DFT results

| formula | space group | case | theory | result |
|---|---|---|---|---|
| Ba₂CaC₆O₆N₆ | No. 148 | neutral vacancy on the N sublattice, N-rich limit | DFT-r2SCAN | unrelaxed formation energy 4.79 eV; change of net moment 1 μB |
| SrZr(BO₃)₂ | No. 148 | (0001) face, top layer a half layer of Sr, then BO₃, from the bulk band edges | DFT-HSE06 | ionization energy 5.9 eV |
| C15 HfZn2 | Fd-3m | (110) surface, ending in half a plane of Zn over HfZn | DFT-r2SCAN | outer atoms move out from slab middle (Zn) -0.12 Å |
| GaAlF6 | R-3 | interstitial F | r2SCAN with HSE06 band edges | transition level above valence band (+1/0) 1.45 eV; transition level below conduction band (+1/0) 7.48 eV; transition level above valence band (0/-1) 4.22 eV; transition level below conduction band (0/-1) 4.70 eV |
| Zn2SnSe4 | I-4 | Se vacancy | DFT-HSE06 | transition level above valence band (+2/+1) 0.36 eV; transition level below conduction band (+2/+1) 1.41 eV; transition level above valence band (+1/0) 0.43 eV; transition level below conduction band (+1/0) 1.34 eV |
| Zr₃IrS | No. 63 | (001) face, top layer a half layer of S, then Zr | DFT-r2SCAN | tensile surface stress averaged over directions 1.6 N/m |
| BaAl(BO3)F2 | P-62c | Al vacancy | r2SCAN with HSE06 band edges | zero phonon line (electron capture at charge -2) 4.87 eV; relaxation energy (electron capture at charge -2) 1.22 eV; mean phonon energy (electron capture at charge -2) 87 meV; classical barrier to nonradiative capture (electron capture at charge -2) 2.72 eV; emission peak if radiative (electron capture at charge -2) 3.65 eV; emission width at 300 K (electron capture at charge -2) 0.80 eV |
| SnO₀.₂₅₆S₁.₇₄₄ | No. 164 | disordered solid solution | r2SCAN+rVV10 | volume 22 Å³ per atom |